DFT results

Compound  Symmetry  Case  Theory  Remark  Result  measured
NiZrO3  R-3  -  PBEsol0  -  largest spin moment on one atom 1.721 μB  -
Rb2VCl2Br4  I4/mmm  UUD spin structure  sX-LDA  -  largest spin moment on one atom 1.291 μB  -
PuF3  P63/mmc  +1.6% uniaxial strain along [11-20]  HSE  -  largest spin moment on one atom 4.452 μB  -
Ba2NiF6  I4/mmm  -  GGA-PBEsol  -  largest spin moment on one atom 1.640 μB  ordered moment 1.9 μB (tetragonal, for Ni, 4.2 K)
Tl2MnSnTe4  I-42m  -  WC  -  largest spin moment on one atom 4.103 μB  -
Fe7TlN2  P4/mmm  -  N12-SX  -  largest spin moment on one atom 3.028 μB  -
TlCrO2Cl2  Pmm2  alternating spin-up and spin-down (001) planes  PBE0  -  largest spin moment on one atom 2.669 μB  -
GdScO3  P63/mmc  -  mTASK  -  largest spin moment on one atom 6.763 μB  -
Sr2CrO3H  Immm  -  rVV10+U  not the ground state  largest spin moment on one atom 2.798 μB  -
MgMnSe2  P-4m2  (001) in-plane biaxial strain of +2%, no out-of-plane cell relaxation  mTASK  doubtful: the cells may be in different spin or electronic states, so their differences needn't come from the stated change  largest spin moment on one atom 4.602 μB  -
Ba3SrFe2O6  C2  -  HSE  -  largest spin moment on one atom 3.589 μB  -
NaMnAsO4  I-4  UUD spin structure  GGA-PBEsol  -  largest spin moment on one atom 4.321 μB; energy relative to the parallel start -6.412 meV per Mn atom  -
TiMnRuAl  F-43m  tetrahedral spin order  GGA-PBEsol  -  largest spin moment on one atom 1.808 μB; energy relative to the parallel start 61.48 meV per Mn atom  -
VGeO4  Pmmn  -  HSEsol  -  largest spin moment on one atom 1.017 μB  -
CrRuP  Pnma  -  r²SCAN  -  largest spin moment on one atom 3.268 μB  -
FeWCl7  P1  -  rev-vdW-DF2  -  largest spin moment on one atom 3.413 μB  -